Simulation summary

When a surface Pt atom (bonded to 9 Pt, and to Al of the adsorbate; 0.1 Å above the adsorbate-free surface's top heavy atom; one of 2 alike) beside the adsorbed product of the step AlMe2(OiPr) → AlMe(OiPr)* + Me* on bare Pt(111) (coverage 0.94 per nm²) is calculated with PBEsol ΔSCF on r²SCAN+rVV10 geometries (remark: its lab check passed, but had no case like this; the program warned about the relaxation's electronic state; the product may have lower forms), the Pt 4f7/2 BE (vs. EF, one-point calibration to experiment) is 71.01 eV and the platinum 4f7/2 core-electron binding energy shift (ΔCEBE) from the same level in the substrate is -0.05 eV.